orthorhombic CaLaIrRuSn2 (Pmm2, no. 25)
functional: r2SCAN+rVV10+SOC
density of states within about 0.4 eV of the Fermi energy: 0.543 states/eV per atom
E_mix (ref. CaLaRu2Sn2 and CaLaIr2Sn2, both P4mm): -12.80 meV per atom

hexagonal Y2InN (P63/mmc, no. 194)
functional: PET-OMat-S (machine-learned potential)
bulk modulus B: 81 GPa

Mg3Zn3SnO8 (C2/m)
functional: r2SCAN meta-GGA
frequency of the lowest Γ-point optical mode (negative values denote imaginary frequencies): 75.53 1/cm
average ε∞: 3.698
mean long-wavelength refractive index: 1.923

monoclinic BePb3Sn2Te6 (C2/m, no. 12)
functional: PET-OMAD-S (machine-learned potential)
frequency of the lowest Γ-point optical mode (negative values denote imaginary frequencies): -250.4 1/cm